r2SCAN meta-GGA predicts that BeS in P42/mnm has a highest phonon frequency ω_max of 716 cm^-1, a highest Γ-point LO phonon wavenumber of 716 cm^-1, a mean vibrational frequency of 393 cm^-1, a T_D derived from the average phonon frequency of 753 K, a largest frequency gap in the phonon band structure of 58 cm^-1 and a zero-point energy of 73.0 meV/atom. r2SCAN+U predicts that triphylite (lithium ferrophosphate) has a highest phonon frequency ω_max of 1162 cm^-1, a highest Γ-point LO phonon wavenumber of 1162 cm^-1, a mean vibrational frequency of 455 cm^-1, a T_D derived from the average phonon frequency of 873 K, a largest frequency gap in the phonon band structure of 280 cm^-1 and a zero-point energy of 84.6 meV/atom. r2SCAN meta-GGA predicts that Ca4MgSi2N6 in Fddd, orthorhombic has a highest phonon frequency ω_max of 960 cm^-1, a highest Γ-point LO phonon wavenumber of 960 cm^-1, a mean vibrational frequency of 402 cm^-1, a T_D derived from the average phonon frequency of 772 K, a largest frequency gap in the phonon band structure of 79 cm^-1 and a zero-point energy of 74.8 meV/atom. r2SCAN+U gives Ba3CoSn2O9 in P-3m1, trigonal a highest phonon frequency ω_max of 754 cm^-1, a highest Γ-point LO phonon wavenumber of 752 cm^-1, a mean vibrational frequency of 280 cm^-1, a T_D derived from the average phonon frequency of 537 K, a largest frequency gap in the phonon band structure of 0 cm^-1 and a zero-point energy of 52.1 meV/atom. r2SCAN meta-GGA gives PdAlCr4S8 in I-4m2, tetragonal a highest phonon frequency ω_max of 431 cm^-1, a highest Γ-point LO phonon wavenumber of 419 cm^-1, a mean vibrational frequency of 255 cm^-1, a T_D derived from the average phonon frequency of 489 K, a largest frequency gap in the phonon band structure of 0 cm^-1 and a zero-point energy of 47.4 meV/atom. r2SCAN meta-GGA predicts that ZnIrTaO6 in P42nm, tetragonal has a highest phonon frequency ω_max of 837 cm^-1, a mean vibrational frequency of 363 cm^-1, a T_D derived from the average phonon frequency of 697 K, a largest frequency gap in the phonon band structure of 52 cm^-1, a zero-point energy of 67.5 meV/atom and a c_V(298 K) of 0.318 J/(g K). r2SCAN meta-GGA gives PbTi2O5 in Pmmn a highest phonon frequency ω_max of 950 cm^-1, a highest Γ-point LO phonon wavenumber of 950 cm^-1, a mean vibrational frequency of 350 cm^-1, a T_D derived from the average phonon frequency of 672 K, a largest frequency gap in the phonon band structure of 84 cm^-1 and a zero-point energy of 65.1 meV/atom. r2SCAN meta-GGA gives chalcopyrite MgSiAs2 in I-42d a highest phonon frequency ω_max of 426 cm^-1, a highest Γ-point LO phonon wavenumber of 415 cm^-1, a mean vibrational frequency of 229 cm^-1, a T_D derived from the average phonon frequency of 438 K, a largest frequency gap in the phonon band structure of 56 cm^-1 and a zero-point energy of 42.5 meV/atom.